Simulation summary

tetragonal PbF₃ (#132); HSE06+D3; calculated band gap 3.5 eV